Calculated properties

otherwise H-terminated Si(001)-(2×1), reaction P(SiH3)3(g) → P(SiH3)2* + SiH3* (dissociative adsorption) at the two atoms of one dimer (bare Si and bare Si), lateral cell area of 2.36 nm² by r²SCAN+rVV10 -> transition-state interatomic distance of the P–Si bond made in the reaction 2.28 Å, transition-state interatomic distance of the Si–Si bond made in the reaction 2.75 Å, R(P-Si) in the transition-state geometry, bond broken 2.43 Å, ν_i(TS), lower bound 134 cm⁻¹